Computed values

## V2Re7 (P-3m1), -1.6% biaxial strain parallel to (0001)
LDA (VWN) results
D(E) averaged from about 0.2 eV below to about 0.2 eV above EF: 0.808 states/eV per atom

## CsBe4Sb3 (P4/mmm)
r²SCAN results
D(E) averaged from about 0.2 eV below to about 0.2 eV above EF: 0.040 states/eV per atom

## FePt5 (P4/mmm)
BEEF-vdW results
D(E) averaged from about 0.2 eV below to about 0.2 eV above EF: 1.396 states/eV per atom
spin polarization around the Fermi energy: -5.90 %
maximum local spin moment: 3.063 Bohr magnetons
atomic orbital magnetic moment (most magnetic element): 0.063 Bohr magnetons

## BaO4 (C2/c)
PBEsol results
remark: doubtful: the average over energy may be far from the value at the Fermi level itself, and can even change the other way
D(E) averaged from about 0.2 eV below to about 0.2 eV above EF: 1.202 states/eV per atom

## Hf4MnCu (P4/mmm), +1% uniaxial strain along [100]
PBEsol results
remark: doubtful
D(E) averaged from about 0.2 eV below to about 0.2 eV above EF: 1.279 states/eV per atom
maximum local spin moment: 0.365 Bohr magnetons

## IrPt2CoAl4 (Cmmm)
WC results
D(E) averaged from about 0.2 eV below to about 0.2 eV above EF: 0.293 states/eV per atom

## Fe2B3 (Cmcm)
LDA+SOC results
D(E) averaged from about 0.2 eV below to about 0.2 eV above EF: 0.832 states/eV per atom
maximum local spin moment: 1.269 Bohr magnetons
largest magnitude of the atomic orbital moment μL: 0.008 Bohr magnetons

## Mn2Fe5Co (P3m1)
PBEsol results
D(E) averaged from about 0.2 eV below to about 0.2 eV above EF: 1.249 states/eV per atom

## BaCoZnAl (R3m), +1.5% biaxial strain parallel to (11-20)
OFR2 results
D(E) averaged from about 0.2 eV below to about 0.2 eV above EF: 0.792 states/eV per atom
Fermi velocity averaged over the Fermi surface: 3.132 10⁵ m/s

## Nb3SnGe5 (C2), at the lattice parameters of V3SnGe5
r²SCAN results
D(E) averaged from about 0.2 eV below to about 0.2 eV above EF: 0.370 states/eV per atom

## RuCoCuAl (P4mm), +1.5% shear strain between [001] and [110]
vdW-DF results
D(E) averaged from about 0.2 eV below to about 0.2 eV above EF: 1.228 states/eV per atom
Fermi velocity averaged over the Fermi surface: 2.556 10⁵ m/s
spin polarization around the Fermi energy: -35.26 %
maximum local spin moment: 0.914 Bohr magnetons

## Tl4Se5Te (I4/m), pressure: 2 GPa
SCAN results
D(E) averaged from about 0.2 eV below to about 0.2 eV above EF: 0.498 states/eV per atom

## Co2Al3 (P-3m1)
MS2 results
D(E) averaged from about 0.2 eV below to about 0.2 eV above EF: 0.785 states/eV per atom

## LuIrAl (P-62m)
LDA (VWN) results
D(E) averaged from about 0.2 eV below to about 0.2 eV above EF: 0.617 states/eV per atom

## InBi (I4/m)
PBEsol results
D(E) averaged from about 0.2 eV below to about 0.2 eV above EF: 0.522 states/eV per atom

## Ru2AlB2 (Cmmm), at the lattice parameters of Fe2AlB2
PBEsol+SOC results
D(E) averaged from about 0.2 eV below to about 0.2 eV above EF: 0.505 states/eV per atom

## A15 Cr3Rh
LDA results
D(E) averaged from about 0.2 eV below to about 0.2 eV above EF: 1.639 states/eV per atom

## tin ditelluride (P63mc)
SCAN results
D(E) averaged from about 0.2 eV below to about 0.2 eV above EF: 0.394 states/eV per atom

## TiNi6Ge (P4/mmm)
HSE06 results
D(E) averaged from about 0.2 eV below to about 0.2 eV above EF: 0.187 states/eV per atom
Hill shear modulus: 101.7 GPa
Hill-averaged Young's modulus: 263.0 GPa
C11: 312.4 GPa
C12: 158.5 GPa
C13: 164.9 GPa

## MnBi2O6 (P-31m)
PBEsol results
D(E) averaged from about 0.2 eV below to about 0.2 eV above EF: 0.461 states/eV per atom
spin polarization around the Fermi energy: 17.24 %
maximum local spin moment: 2.224 Bohr magnetons

## La2Pd2Al (Fdd2)
PBEsol results
D(E) averaged from about 0.2 eV below to about 0.2 eV above EF: 0.833 states/eV per atom

## Mn5Pt (P-62m), at the lattice parameters of Mn5Ni
vdW-DF-cx results
D(E) averaged from about 0.2 eV below to about 0.2 eV above EF: 1.126 states/eV per atom

## Zr4GaPbC2 (P-6m2)
SG4 results
D(E) averaged from about 0.2 eV below to about 0.2 eV above EF: 0.288 states/eV per atom

## AuIn2 (Fm-3m), -0.75% uniaxial strain along [111]
r2SCAN+SOC results
D(E) averaged from about 0.2 eV below to about 0.2 eV above EF: 0.326 states/eV per atom
Fermi velocity averaged over the Fermi surface: 11.49 10⁵ m/s
ΔE vs. the undeformed cell: 0.108 meV per atom
axial stress under uniaxial loading (tensile positive): -0.374 GPa